Computed values

formula  system  theory  remark  result
a-In-Ga-O (cation ratio In:Ga = 1:5)  O atom (neighbours Ga at 1.86 Å (which has 4 O), Ga at 1.98 Å (5 O), In at 2.17 Å (6 O); 2.86 Å from the defect) at an O vacancy with one H 3.0 Å away (charge 0; as H on metal; the missing O was bonded to 3 Ga; the metals nearest to the vacant site are Ga at 1.6 Å, Ga at 1.8 Å, Ga at 2.2 Å, Ga at 3.5 Å and Ga at 3.5 Å)  DFT-r2SCAN  a learned potential made the glass; this form is never the stable one in HSE06  N$_s$↑ − N$_s$↓ in the atom's PAW sphere 0.007 electrons; n$_p$↑ − n$_p$↓ within the atomic PAW sphere 0.096 electrons
amorphous In-Ga-Zn-O (In:Ga:Zn = 2:1:2)  In atom (neighbours O at 2.07, 2.10 and 2.14 Å; nearest metal Zn at 3.24 Å; 1.65 Å from the defect) with the most spin in its sphere at an O vacancy with one H 3.3 Å away (charge 0; as H on metal; the missing O was bonded to 1 In, 1 Ga and 1 Zn; the metals nearest to the vacant site are In at 1.7 Å, Zn at 2.1 Å, In at 2.2 Å, Ga at 3.4 Å and In at 3.5 Å)  DFT-r2SCAN  a learned potential made the glass; this form is never the stable one in HSE06  N$_s$↑ − N$_s$↓ in the atom's PAW sphere 0.131 electrons; n$_p$↑ − n$_p$↓ within the atomic PAW sphere 0.094 electrons; d spin density integrated over the atom's PAW sphere 0.002 electrons
amorphous In-Ga-Zn-O (In:Ga:Zn = 4:1:1)  Zn atom (neighbours O at 1.83, 1.96 and 2.04 Å; nearest metal Ga at 2.67 Å; 1.85 Å from the defect) at an O vacancy (charge +1; the missing O was bonded to 2 In, 1 Ga and 1 Zn; nearest metals Zn at 1.9 Å, Ga at 2.0 Å, In at 2.5 Å, In at 2.7 Å and Ga at 3.2 Å)  DFT-r2SCAN  a learned potential made the glass; the structure isn't a minimum in HSE06; this form is never the stable one in HSE06  N$_s$↑ − N$_s$↓ in the atom's PAW sphere 0.023 electrons; n$_p$↑ − n$_p$↓ within the atomic PAW sphere 0.045 electrons; d spin density integrated over the atom's PAW sphere 0.024 electrons
amorphous In-Ga-Zn oxide (In:Ga:Zn = 10:1:1)  O atom (neighbours Ga at 1.93 Å (which has 4 O), In at 2.10 Å (4 O), In at 2.26 Å (5 O), In at 2.29 Å (4 O); 5.27 Å from the defect) at an O vacancy holding one H (charge 0; as H on metal; the missing O was bonded to 2 In and 1 Ga; nearest metals Ga at 2.1 Å, In at 2.4 Å, In at 2.8 Å, In at 3.2 Å and In at 3.5 Å)  LAK on r2SCAN geometries  a learned potential made the glass; it may ionize in a larger cell; this form is never the stable one in HSE06  N$_s$↑ − N$_s$↓ in the atom's PAW sphere 0.010 electrons; n$_p$↑ − n$_p$↓ within the atomic PAW sphere 0.053 electrons